AuAsSe (space group No. 8)
functional: r2SCAN+rVV10
layer thickness between outermost atomic planes: 1.89 Å
layer-to-layer distance in the crystal: 3.90 Å
shortest interlayer contact: 3.22 Å

MgNiO3(0 1 0) (space group No. 62), O termination above Ni and, on the other side, MgO termination above O
functional: r2SCAN+U
average surface energy: 1.46 J m⁻²
filled surface-state position with respect to the VB maximum: 0.30 eV
isotropic part of the mean tensile surface stress: 0.4 N/m

Nb5B6 (space group No. 65)
functional: r2SCAN meta-GGA
smallest boron–boron separation d_min: 1.81 Å
minimum niobium–boron bond distance d_min: 2.37 Å

beta-Ga2O3, pair made of a carbon-on-oxygen substitution and a carbon-on-oxygen substitution
functional: HSE06 hybrid DFT
pair binding energy (energy cost of separating the pair) for Fermi energy at mid-gap: 2.12 eV
pair binding energy (energy cost of separating the pair) for Fermi energy at the conduction band edge: 2.72 eV
pair binding energy (energy cost of separating the pair) for neutral defects: 2.14 eV